DFT results

Task: estimate the r²SCAN result for orthorhombic ordered AlSb0.875As0.125 (Fmm2, orthorhombic).
Answer: isotropic aggregate VP 4.980 km/s, polycrystalline transverse sound velocity 2.849 km/s and elastic Debye temperature θD 308.1 K

Task: estimate the PBEsol result for Ba4MnCuSi6 (Fmm2) (remark: not the ground state).
Answer: isotropic aggregate VP 4.795 km/s, polycrystalline transverse sound velocity 2.873 km/s and elastic Debye temperature θD 325.0 K

Task: estimate the MACE-MPA-0 (machine-learned potential) result for cubic Pb6SiS8 (F-43m, cubic).
Answer: isotropic aggregate VP 2.539 km/s, polycrystalline transverse sound velocity 1.526 km/s and elastic Debye temperature θD 154.3 K

Task: estimate the PET-OMat-S (machine-learned potential) result for cubic Li-Nb-Co-Al compound LiNbCoAl (F-43m, cubic).
Answer: isotropic aggregate VP 6.669 km/s, polycrystalline transverse sound velocity 3.902 km/s and elastic Debye temperature θD 543.9 K

Q: What does PBEsol give for Ir7Cd (Fm-3m)?
A: The isotropic aggregate VP is 5.203 km/s, the polycrystalline transverse sound velocity is 2.884 km/s and the elastic Debye temperature θD is 392.4 K.

Q: What does EAM (force field) give for cubic Co-Cu compound CoCu3 (Pm-3m, cubic)?
A: The isotropic aggregate VP is 4.787 km/s, the polycrystalline transverse sound velocity is 2.505 km/s and the elastic Debye temperature θD is 368.1 K.

Q: What does HSE06 give for CoLi7 (Fm-3m) (remark: not the ground state; doubtful)?
A: The isotropic aggregate VP is 5.010 km/s, the polycrystalline transverse sound velocity is 2.804 km/s and the elastic Debye temperature θD is 354.4 K.

Q: What does PBEsol give for vacancy-ordered double perovskite Cs2TeCl6 (remark: doubtful: two programs disagree under PBEsol)?
A: The isotropic aggregate VP is 2.329 km/s.

Q: What does SevenNet-l3i5 (machine-learned potential) give for cubic ordered Ba0.5Sr0.5HfO3 (Fm-3m, cubic)?
A: The isotropic aggregate VP is 6.132 km/s, the polycrystalline transverse sound velocity is 3.554 km/s and the elastic Debye temperature θD is 481.3 K.

Q: What does HSE06 give for Hf2ZrVN4 (Pmmm) (on the lattice of Hf2ZrTiN4)?
A: The isotropic aggregate VP is 7.018 km/s, the polycrystalline transverse sound velocity is 4.144 km/s and the elastic Debye temperature θD is 612.1 K.

Q: What does PET-OMAD-S (machine-learned potential) give for cubic CoPSe (P213, cubic) (fixed CoPS cell)?
A: The isotropic aggregate VP is 7.408 km/s, the polycrystalline transverse sound velocity is 4.159 km/s and the elastic Debye temperature θD is 590.6 K.

Q: What does PBEsol give for Rh5Ni (Cmmm) (on the lattice of Rh5Pt)?
A: The isotropic aggregate VP is 5.695 km/s, the polycrystalline transverse sound velocity is 3.246 km/s and the elastic Debye temperature θD is 448.3 K.